Calculated properties

* Pb2CeCrO6 (P21/c, no. 14): HSE06 hybrid DFT calculated direct band gap 1.31 eV, calculated E$_g$ (with SOC) 1.16 eV
* Na2MnCl4 (Cmmm): r²SCAN+U+rVV10 ΔH$_f$ -1.9 eV atom⁻¹
* BaAgGa (C2/m): r2SCAN meta-GGA ΔH$_f$ -0.4 eV atom⁻¹
* Sr3Rh4Sb4 (I-43m): r2SCAN meta-GGA ħω_p 2.00 eV, rms Fermi velocity ⟨v_F²⟩^(1/2) 3.04 ×10⁵ m/s, resistivity–mean free path product (ρλ) 41.0 ×10⁻¹⁶ Ω m², transport spin polarization 95 %